Computed values

HSE06+SOC run on KB3H8 [P21/m], electrons finished: highest power factor normalised by the relaxation time at room temperature = 18 ×10¹⁰ W/(m K² s), highest power factor normalised by the relaxation time at 600 K = 41 ×10¹⁰ W/(m K² s), highest power factor normalised by the relaxation time at 900 K = 54 ×10¹⁰ W/(m K² s)